Calculated properties

Q: What does HSE06+SOC give for CdCu2SiSe3S (Cm)?
A: The 900 K intrinsic carrier concentration is 1.2e+15 cm⁻³.